Simulation summary

Within transition-state theory with Eckart tunneling on r2SCAN-D4//ωB97X-D3(BJ), the gas-phase ligand exchange Sb(N(CH3)2)3 + BH3 → SbH(N(CH3)2)2 + BH2N(CH3)2 (remark: not checked against measurements; in ωB97M-V at 300 °C it's limited by collisions, so only an upper bound; overstated, as the saddle lies below the reactants) is found to have a log10 of the rate constant in cm³ molecule⁻¹ s⁻¹ (100 °C, high-pressure limit) of -9.2, a log10 of the rate constant in cm³ molecule⁻¹ s⁻¹ (200 °C, high-pressure limit) of -9.2, a log10 of the rate constant in cm³ molecule⁻¹ s⁻¹ (300 °C, high-pressure limit) of -9.1 and a log10 of the rate constant in cm³ molecule⁻¹ s⁻¹ (400 °C, high-pressure limit) of -9.1.
an adatom of Zr on free-standing monolayer ZrNCl (β) was studied in HSE06 (remark: a shallow level, mostly set by the cell's size; depends on the cell's size; the same atoms are lower as another defect; such values missed their lab check), where its transition level above valence band (+1/0) equals 2.51 eV, its transition level below conduction band (+1/0) equals 0.38 eV and its transition level relative to the vacuum level (+1/0) equals -4.92 eV.
Within r²SCAN, a complex of an interstitial hydrogen atom and nitrogen-site phosphorus in GaN (overall spin moment 1 μB when the defect charge is 0, 0 μB when it is -1, metastable arrangement when it is -1) (remark: one charge is never the lowest (negative U); such barriers missed their lab check, and real ones can be far lower) is found to have a classical capture barrier from the configuration-coordinate curves (electron capture at charge 0) of 0.11 eV, a Marcus capture barrier (electron capture at charge 0) of 0.07 eV, a classical capture barrier from the configuration-coordinate curves (hole capture at charge -1) of 0.68 eV and a Marcus capture barrier (hole capture at charge -1) of 0.13 eV.
Within HSE06, a complex of zirconium-site lanthanum and hafnium-site lanthanum in ordered Hf$_{0.5}$Zr$_{0.5}$O$_2$ (Pc, #7) (polar orthorhombic phase, Hf and Zr in alternate (001) planes, charge -1, spin 1/2, about C1 symmetry, nucleus: Zr with 7 O at 2.03 to 2.26 Å, 2.26 Å from the atom with the most spin) (remark: this charge is never the stable one; the defect's images may have set the spin's place; the isotropic part lacks core polarization) is found to have an axial ⁹¹Zr hyperfine coupling b (A∥ = a + 2b) of -0.50 MHz.